Calculated properties

With r2SCAN+rVV10, we obtain for NiGaF7 [P-1] a modulus of rigidity of 31 GPa and a Young modulus of 75 GPa.

With HSE06, we obtain for monoclinic LiSr₂Mg₂AlN₄ [P2₁/c, No. 14] a theoretical lowest direct bandgap of 3.03 eV and a theoretical E_gap with SO coupling of 3.03 eV.

Calculations on Cuᵢ in trigonal CaBi₂O₆ [P3̄1m, No. 162] with r2SCAN yield an effective volume of one added copper atom of 12.2 Å3 and a change in total magnetic moment of the cell on adding one Cu atom of 0.00 μB.

Calculations on orthorhombic Cu₄SiS₄ [Pnma, No. 62] with r2SCAN yield a net spin moment of 0.00 Bohr magnetons per atom.